formula	space group	system	functional	result
Zn₇MgS₅Se₃	Cm	Te-for-S substitution (site 3 of 5), on 1 of 10 sublattice sites	MACE-MPA-0 (machine-learned potential)	substitution energy E_sub 0.93 eV
Cu₈Cr	I4/mmm	-	r2SCAN+rVV10	net magnetic moment μ 0.47 μB per atom